Calculated properties

bare TiN(100) surface, surface Ti atom (bonded to 5 N, and to Cl of the adsorbate; 0.1 Å above the adsorbate-free surface's top heavy atom) beside the adsorbed product of the step TaCl5 → TaCl4* + Cl*, adsorbed at a surface density of 0.86 × 10¹⁴ per cm²
functional: PBEsol ΔSCF on r2SCAN+rVV10 geometries
remark: its lab check passed, but had no case like this; the product may have lower forms
core-level Ti 2p3/2 binding-energy shift (relative to the substrate's own line): 0.45 eV